With r2SCAN meta-GGA, we obtain for tetragonal strontium hafnium oxide Sr$_4$Hf$_3$O$_{10}$ (I4/mmm) (P = 15 GPa) an electron effective mass of 0.47 m0. Calculations on trigonal Sr$_3$Al$_3$Ge$_2$NbO$_{14}$ (P321) (same cell size and shape as Sr$_3$Ga$_3$Ge$_2$NbO$_{14}$) with r2SCAN meta-GGA yield a calculated band gap E$_g$ of 4.30 eV.